Simulation summary

* TaVO5 (space group Pnma): r2SCAN, an upper bound stabilisation energy of the polar phase relative to the non-polar reference 0.0 meV per atom, polarization switching barrier 0.0 meV per atom